Computed values

Formula & Symmetry & System & Theory & Remark & Surface energy per unit area [J/m^2] & lab value \\
\hline
(001)-oriented Cd$_3$Rh$_2$Ti$_3$ surface & P4/mmm & - & DFT-r2SCAN & perhaps lowered by a distortion & 0.82 & - \\
(100)-oriented SrBa$_2$TeO$_6$ surface & Fm-3m & - & DFT-r2SCAN & may be polar & 1.07 & - \\
(21-30)-oriented Ta$_3$S$_4$ surface & P6$_3$/m & - & DFT-r2SCAN & - & 0.93 & - \\
(102)-oriented BeCo$_2$ surface & I4/mmm & - & DFT-r2SCAN & - & 2.65 & - \\
Nb3Al2N & P4132 & (310) surface & DFT-r2SCAN & - & 2.34 & - \\
(11-20)-oriented 4H-silicon carbide surface & P6$_3$mc & - & DFT-r2SCAN & - & 3.04 & SiC (hexagonal, P63mc): mean surface energy = 3 J/m² \\
(40-1)-oriented Ni$_3$BaAs$_2$ surface & C2/m & no spin & DFT-r2SCAN & - & 0.87 & - \\
DyTaO4 & P2/c & (11-1) surface & DFT-r2SCAN & - & 0.99 & - \\
(110)-oriented CuPdHf$_4$ surface & P4/mmm & - & DFT-r2SCAN & - & 1.98 & - \\
Ca2Au6Ge3 & P-62m & (20-21) surface & DFT-r2SCAN & - & 0.79 & - \\
(221)-oriented Cr3Si-type trimolybdenum silicide surface & - & - & DFT-r2SCAN & - & 3.03 & - \\
(011)-oriented Co$_2$Sc$_7$Te$_2$ surface & Imm2 & - & DFT-r2SCAN & - & 0.80 & - \\
(30-1)-oriented Zn$_2$Si$_2$Sb$_3$P surface & C2 & - & DFT-r2SCAN & - & 0.68 & - \\
Ta3Rh & Pm-3n & (321) surface & DFT-PBEsol & - & 3.07 & - \\
K2Cd3SiP4 & P-3m1 & (10-10) surface & DFT-r2SCAN & - & 0.45 & - \\
(211)-oriented sodium thiocyanate surface & Pnma & - & r2SCAN+rVV10 & - & 0.28 & - \\
(001)-oriented CrB-type niobium monoboride surface & - & - & r2SCAN+rVV10 & - & 3.64 & - \\
(010)-oriented CuZr$_3$O surface & Cmcm & - & r2SCAN+rVV10 & - & 1.86 & - \\
(111)-oriented ReNbTa$_2$ surface & Fm-3m & - & DFT-r2SCAN & - & 3.13 & - \\
(111)-oriented Cu$_4$Mg$_8$Y surface & I4/mmm & - & DFT-r2SCAN & - & 1.01 & - \\
gamma-In2Se3 & P61 & (10-10) surface & DFT-r2SCAN & - & 0.37 & - \\
(001)-oriented B27 titanium monosilicide surface & - & - & DFT-PBEsol & - & 2.16 & - \\
(100)-oriented MoTa$_3$S$_8$ surface & Cm & - & r2SCAN+rVV10 & - & 0.20 & - \\
(10-14)-oriented SF$_{48}$Se$_7$ surface & R-3 & - & r2SCAN+rVV10 & - & 0.11 & - \\